Computed values

LDA run on MgAl23N16As8 (space group P3m1) finished: density of states within about 0.4 eV of the Fermi level = 0.092 states/eV per atom
PBEsol run on B2 OsSi, Cu at the Os position (Cu_Os), 1/16 substitution finished: density of states within about 0.4 eV of the Fermi level = 0.220 states/eV per atom
OFR2 run on NbFeCo4 (space group F-43m), neutral Co antisite on the Fe site (Co_Fe), 24-site supercell finished: density of states within about 0.4 eV of the Fermi level = 1.210 states/eV per atom, spin polarisation near the Fermi level = -57.72 %, net spin moment of the cell = 26.86 μB, largest spin moment on one atom = 2.718 μB
HSE06+D3(BJ) run on Cu2ZnSnO4 (space group Pmm2), Mg at the Cu position (Mg_Cu) (site 1 of 2), 1/8 substitution (remark: doubtful: the cells may differ in a second way, such as a distortion that only some of them made, so their differences needn't come from the stated change) finished: density of states within about 0.4 eV of the Fermi level = 0.001 states/eV per atom